crystal, space group, case, functional, net magnetic moment μ [μB/atom]
CuMg₄O₅, "I4/m, No. 87", -, DFT (PBEsol), 0.04
calcium iridate (CaIrO₃), "R3̄, No. 148", "(0001) surface, d_slab = 4.8 Å", DFT (PBEsol), 0.19